DFT results

Compound  Symmetry  System  Functional  Result
monoclinic Fe₂Au₆Ag  C2/m, No. 12  -  DFT-r2SCAN  density of states within about 0.2 eV of the Fermi level 0.631 states/eV per atom; spin polarisation near the Fermi level -63.47 %; largest spin moment on one atom 3.514 μB
orthorhombic LiCa₅Zn₅Sn  Imm2, No. 44  -  DFT-r2SCAN  lattice constant a 5.055 Å; lattice constant b 15.32 Å; lattice constant c 7.230 Å; density 3.873 g/cm³; mean distance to the nearest neighbour 2.959 Å
tetragonal Zr₃W₂  I4/mmm, No. 139  +1.6% uniaxial deformation along [001], cell otherwise fixed  BLYP  computed band gap 0.0 eV
hexagonal bismuth trifluoride (BiF₃)  P6₃/mmc, No. 194  at 2.5 GPa  r2SCANh  computed smallest direct gap 6.768 eV; median energy of the optical transitions 9.253 eV